DFT results

Mn2AlSi (110) in P4/mmm, 8.1 Å thick film by r2SCAN+rVV10 -> magnetic moment 1.27 μB per atom
Ru3CoNi2Al6 in I4/mmm, neutral Ni vacancy, 24-atom cell by DFT-PBEsol -> density of states within about 0.4 eV of the Fermi level 0.305 states/eV per atom
Ti6PdSb in Pm-3 by HISS -> density of states within about 0.4 eV of the Fermi level 0.666 states/eV per atom
hafnium germanate (HfGeO4) in I4_1/amd by DFT-PBEsol -> mean electronic relative permittivity 4.308, long-wavelength refractive index (mean over directions) 2.076, birefringence (extraordinary less ordinary index) 0.126
In6Ga6As11P in Amm2 by DFT-HSE06 -> mean distance from As to its 4 nearest neighbours 2.564 Å
Ca2SnS4 in Ama2, neutral tin antisite on the calcium site (Sn_Ca) (5-fold site), 28-atom supercell by DFT-HSE06 -> theoretical widest gap near the Fermi level 2.955 eV, theoretical gap between filled and empty levels 2.955 eV; vs lab value: undoped Ca2SnS4 (orthorhombic): band gap 2.32 eV
ScAgCr2O8 in I-4m2 by MS0 -> theoretical band gap 1.01 eV
Mg8La in I4/mmm by DFT-r2SCAN -> lattice constant a 9.630 Å, lattice constant c 4.824 Å, density 2.475 g/cm³, mean distance to the nearest neighbour 3.108 Å, shortest distance between two atoms 3.041 Å
SiGe in Imm2, neutral missing silicon atom (v_Si) (site 5 of 5), 32-atom simulation cell, Ge-rich chemical potentials by SCAN (remark: doubtful: it includes the strain energy of another functional's geometry) -> formation energy 3.28 eV
FeNi4Al3 in Cmmm by PET-OMat-S (machine-learned potential) (remark: not the ground state) -> elastic Debye temperature 429.9 K
Ni3Sn (001) in Pmmn, 13.5 Å thick film by r2SCAN-L -> work function 4.63 eV
SnZrBr6 in R-3, (11-20) surface, 6.8 Å film by rMS-RPBEl -> ionization energy 6.67 eV